Computed values

Sr₂SbBr (space group R3̄m, #166) / DFT (r2SCAN) / hole mass (harmonic mean over directions): 0.546 m_e
Sr₂Ca₄GeO₈ (space group I4/mmm, #139) / DFT (r2SCAN) / hole mass (harmonic mean over directions): 1.133 m_e / highest zone-centre vibration of the computed cell: 566.3 cm⁻¹ / energy of mixing from Ca6GeO8 and Sr6GeO8 in the Fm-3m structure: 38.26 meV/atom